Calculated properties

Task: estimate the r2SCAN+U+rVV10 result for CuClF (space group #59).
Answer: E_form -1.26 eV atom⁻¹